First-principles data

We ran r2SCAN on Bi substituting for Sb in HgSb2 [P-3m1] (8.33% Bi) and found that its electronic DOS in a window of about ±0.4 eV centered on the Fermi energy is 0.309 states/eV per atom. We ran r2SCAN on sulfur replacing oxygen (S_O) (6-fold site) in Sr6NbO8 [No. 139] (1 out of 16) and found that its electronic DOS in a window of about ±0.4 eV centered on the Fermi energy is 0.435 states/eV per atom. When Al4Te3S3 [No. 8] is calculated with PET-OMat-S (machine-learned potential), the G_Hill is 18.05 GPa, the aggregate Young's modulus Y (VRH) is 44.42 GPa, the ω_max(Γ) of the simulation cell is 441.3 cm^-1, the alloy formation enthalpy from the I41md parent compounds Al2S3 and Al2Te3 is -14.14 meV atom⁻¹, the Poisson's ratio ν_H in the Hill approximation is 0.230 and the longitudinal wave velocity of the polycrystalline aggregate is 3.894 km s⁻¹. When gallium replacing cadmium (Ga_Cd) in chalcopyrite cadmium germanium arsenide (1 out of 8) is calculated with WC (remark: doubtful: it includes the strain energy of another functional's geometry), the ΔE_sub is 0.06 eV. When a neutral native indium interstitial (In_i) in Zr2InS4 [No. 10] (28-atom host supercell) is calculated with HSE06, the electronic DOS in a window of about ±0.4 eV centered on the Fermi energy is 0.283 states/eV per atom. We ran HSE06 on a (11-20) slab of FeCo6Pd [No. 156] (t_film = 6.3 Å) (remark: doubtful: the run may have ended in a false, metastable or unconverged electronic or spin state) and found that its work function Φ is 4.18 eV. When a (010) slab of Ti2GeO6 [No. 15] (t_film = 12.3 Å) is calculated with HSE06, the calculated bandgap is 4.78 eV. We ran PBEsol on a neutral titanium antisite on the zirconium site (Ti_Zr) (site 1 of 2) in a sheet of Zr2TiPdTe8 (36-atom host supercell) and found that its calculated energy of the lowest unoccupied state relative to the highest occupied state is 0.000 eV. When arsenic replacing vanadium (As_V) in tetragonal scheelite bismuth vanadate (1 out of 4) is calculated with PBEsol, the calculated largest E_g near the Fermi energy is 2.170 eV and the calculated energy of the lowest unoccupied state relative to the highest occupied state is 2.170 eV. When Pb7S2Se2Te3 [C2/m] is calculated with r2SCAN, the lattice parameter along the a axis is 7.681 Å, the cell parameter along the b axis is 4.435 Å and the c is 25.44 Å. When PdAg3 [No. 194] is calculated with r2SCAN, the lattice parameter along the a axis is 5.720 Å and the c is 4.692 Å. We ran HSE06 on a (11-20) slab of GaB3N3P [No. 156] (t_film = 7.2 Å) and found that its VBM depth below vacuum is 4.92 eV. When copper replacing germanium (Cu_Ge) (site 2 of 2) in Co2GeSi [No. 146] (1 out of 8) is calculated with r2SCAN (remark: doubtful: the moment doesn't fit the electron count, so bands are partly filled on this k-mesh), the cell spin magnetic moment is 4.875 μB and the maximum site-projected spin moment is 0.823 μB. We ran r2SCAN on Nb substituting for Mo (8-fold site) in Ti2Mo3 [R-3m] (1 in 21) and found that its electronic DOS in a window of about ±0.4 eV centered on the Fermi energy is 1.011 states/eV per atom. We ran PET-OMAD-S (machine-learned potential) on the neutral antimony vacancy (V_Sb) in RhGaSb [No. 216] (24-atom cell, μ_i = μ_i(pure element)) and found that its defect formation energy is 2.08 eV. We ran HSE06 on LaIrPtGa2 [No. 67] and found that its electronic DOS in a window of about ±0.4 eV centered on the Fermi energy is 0.395 states/eV per atom.